Calculated properties

r2SCAN on r2SCAN+rVV10 geometries run on amorphous InGaZnO4 with 6.9 OH per nm², C atom (bonded to 2 H, C and Al; one of 3 alike) of intact adsorbed AlEt3, coverage 0.86 per nm² (remark: one small patch, and a learned potential made the glass; the surface is metastable, as it has a lower form; at best metastable, as a reacted form is lower) finished: Bader charge of C (ground state) = -0.56 e, Bader charge of C (with the core hole, counting its charge) = -1.28 e, adsorbate's gain of Bader electrons with the core hole (which overstates the charge transfer) = 0.08, range of the initial-state C 1s shifts over the like atoms (highest less lowest) = 0.36 eV
HSE06 on r2SCAN geometries run on a-GaZnO (Ga:Zn = 1:2), H atom (of a hydroxyl; nearest O at 0.993 and 1.63 Å; its O has Ga at 1.86 Å (which has 5 O), Zn at 2.17 Å (4 O), Zn at 2.28 Å (4 O)) at interstitial H (charge -1; as a hydroxyl; nearest metals Ga at 2.4 Å, Zn at 2.5 Å, Zn at 2.5 Å, Zn at 2.6 Å and Zn at 3.0 Å) (remark: such values missed their lab check, which had only other elements; a learned potential made the glass; it may ionize in a larger cell; metals trap two of the electrons, and in HSE06 such forms are almost never as stable as charge +1) finished: quadrupole coupling C_Q of ²H = 0.210 MHz, field-gradient asymmetry η = 0.07
r2SCAN+rVV10 run on AlCl3 adsorbed on the clean p(2×2) Si0.5Ge0.5(100) surface with buckled dimers, intact molecule, surface coverage 0.82 nm^-2 (remark: one random arrangement of the alloy) finished: deformation energy of the surface = 0.46 eV, deformation energy of the adsorbate = 1.45 eV, interaction energy of the deformed adsorbate and surface = -3.94 eV, nonlocal dispersion term of the adsorption energy = -0.31 eV, zero-point energy change on adsorption = 0.01 eV, highest harmonic wavenumber of the adsorbate = 563 cm-1
r2SCAN+rVV10 run on amorphous SiO2 with 4.1 OH per nm², inhibitor layer of butylphosphonic acid (bound by BuPO3H2 + OH* → PC4H10O3* + H2O), 1.45 nm² cell (remark: this method missed its lab check on layers' densities and losses; one patch of a glass that a learned potential made; the reference surface relaxed to a lower form; the slab has a lower form) finished: reaction energy per added molecule (from 0 to 0.7 per nm²) = -1.00 eV, reaction energy per added molecule (from 0.7 to 1.4 per nm²) = -0.56 eV, reaction energy per added molecule (from 1.4 to 2.1 per nm²) = -0.51 eV, reaction energy per added molecule (from 2.1 to 2.8 per nm²) = -0.94 eV, reaction energy per added molecule (from 2.8 to 3.4 per nm²) = -0.65 eV, reaction energy per added molecule (from 3.4 to 4.1 per nm²) = 0.33 eV
DFT-LDA run on wurtzite GaN in which Zn replaces 8.33% of the cations and O replaces 8.33% of the anions, fully relaxed, single Ga44Zn4N44O4 SQS, single domain (remark: the same calculation in r2SCAN+rVV10 missed its lab check) finished: piezoelectric constant d33 = 3.0 pm/V, piezoelectric constant d31 = -1.6 pm/V, piezoelectric constant d15 = -3.6 pm/V, piezoelectric constant d33,f of a clamped film (along c) = 2.15 pm/V
TASK on r2SCAN+rVV10 geometries run on shorted thin-film capacitor of wurtzite-structured Al0.67Sc0.33N(0001) with C-terminated TiC(111) as top and bottom electrodes, 8 cation monolayers, zigzag-chain minority-cation order, rs-TiC epitaxially strained to the film, single-domain state (remark: the same calculation in HSE06 missed its lab check; the electrode is strained by up to 7.1%; an electrode reconstructed; an interface reacted; a band edge is near the Fermi level in r2SCAN+rVV10, so carriers may spill into the film) finished: electron barrier (interface that the polarization points away from) = 3.44 eV, electron barrier (interface that the polarization points toward) = 1.75 eV, hole barrier (interface that the polarization points away from) = 0.10 eV, hole barrier (interface that the polarization points toward) = 1.79 eV
r2SCAN meta-GGA run on grain boundary diffusion of Ni along the Σ5 (310)[001] symmetric tilt grain boundary in fcc Al (remark: this method missed its lab check) finished: migration barrier of the pair of substitutional Ni and a vacancy on Al sites (along [001]) = 0.97 eV, migration barrier of the pair of substitutional Ni and a vacancy on Al sites (along [1-30]) = 1.27 eV, migration barrier of the Ni interstitial or interstitialcy (along [001]) = 1.01 eV, migration barrier of the Ni interstitial or interstitialcy (along [1-30]) = 1.62 eV
ωB97M-V//ωB97X-D3(BJ) run on IrO2I2⁺(g) dissociating from its rearranged geometry to IrOI2(g) and O⁺(g) (remark: not checked against measurements) finished: dissociation energy at 0 K = 8.30 eV